amorphous InGaZnO_x (In/Ga/Zn molar ratio 1/2/1), O atom (bonded to 1 In, 1 Ga and 1 Zn; 3.37 Å from the defect) at interstitial H (charge -1; as a hydroxyl; nearest metals Ga at 2.3 Å, Ga at 2.3 Å, Zn at 2.8 Å, Zn at 3.0 Å and In at 3.0 Å)
functional: DFT (r2SCAN)
remark: not checked against measurements; a learned potential made the glass; metals trap two of the electrons, and in HSE06 such forms are almost never as stable as charge +1; includes a lasting rearrangement of the glass; without the cell's charged background, about 0.2 eV higher per unit of positive charge; with the core hole its sign may differ
initial-state O 1s binding-energy shift (relative to its element's mean in the defect-free film): -0.24 eV
initial-state O 1s binding-energy shift (relative to the same atom without the defect): -0.33 eV

amorphous In-Zn oxide (In:Zn = 1:3), O atom (of a hydroxyl; neighbours Zn at 2.03 Å (which has 5 O), Zn at 2.19 Å (3 O), Zn at 2.19 Å (5 O); H at 0.977 Å; 0.98 Å from the defect) at interstitial H (charge -1; as a hydroxyl; nearest metals Zn at 2.5 Å, Zn at 2.6 Å, Zn at 2.7 Å, Zn at 2.7 Å and Zn at 2.8 Å)
functional: DFT (r2SCAN)
remark: not checked against measurements; a learned potential made the glass; it may ionize in a larger cell; metals trap two of the electrons, and in HSE06 such forms are almost never as stable as charge +1; includes a lasting rearrangement of the glass; without the cell's charged background, about 0.2 eV higher per unit of positive charge; with the core hole its sign may differ
initial-state O 1s binding-energy shift (relative to its element's mean in the defect-free film): 0.43 eV
initial-state O 1s binding-energy shift (relative to the same atom without the defect): 0.13 eV

amorphous Ga-Zn oxide (Ga:Zn = 5:1), O atom (bonded to 3 Ga and 1 Zn; 3.54 Å from the defect) at interstitial H (charge -1; as a hydroxyl; nearest metals Ga at 2.4 Å, Ga at 2.5 Å, Ga at 2.6 Å, Ga at 2.6 Å and Ga at 2.9 Å)
functional: DFT (r2SCAN)
remark: not checked against measurements; a learned potential made the glass; metals trap two of the electrons; includes a lasting rearrangement of the glass; without the cell's charged background, about 0.2 eV higher per unit of positive charge; with the core hole its sign may differ
initial-state O 1s binding-energy shift (relative to its element's mean in the defect-free film): 0.38 eV
initial-state O 1s binding-energy shift (relative to the same atom without the defect): -0.07 eV

amorphous In-Ga-Zn oxide (In:Ga:Zn = 3:1:1), O atom (bonded to 4 In; 3.67 Å from the defect) at interstitial H (charge +1; as a hydroxyl; nearest metals Ga at 2.4 Å, In at 2.6 Å, Ga at 2.6 Å, In at 2.9 Å and In at 2.9 Å)
functional: DFT (r2SCAN)
remark: not checked against measurements; a learned potential made the glass; without the cell's charged background, about 0.2 eV higher per unit of positive charge; with the core hole its sign may differ
initial-state O 1s binding-energy shift (relative to its element's mean in the defect-free film): 0.11 eV
initial-state O 1s binding-energy shift (relative to the same atom without the defect): 0.12 eV